Calculated properties

At the rVV10 level, a neutral S vacancy (site 2 of 2) in Al2S2ClBr [Cm] (36-atom cell, from the pure elements) shows a formation energy of 3.8 eV. At the MACE-MPA-0 (machine-learned potential) level, a neutral missing Y atom (v_Y) (site 3 of 3) in tetragonal MgY5Sc4 [P4/mmm, No. 123] (40-atom simulation cell, with respect to the elemental phases) shows a formation energy of 1.7 eV. According to optB86b-vdW, a neutral As-on-P antisite (As_P) (site 6 of 6) in rhombohedral GaAl6P6As [R3m, No. 160] (42-atom simulation cell, with respect to the elemental phases) (remark: doubtful: it includes the strain energy of another functional's geometry) has a formation energy of 0.4 eV. According to PBEsol, a neutral N-on-Ga antisite (N_Ga) (site 1 of 3) in monoclinic Ga3Al3NAs5 [Pm, No. 6] (24-atom simulation cell, with respect to the elemental phases) has a formation energy of 3.5 eV.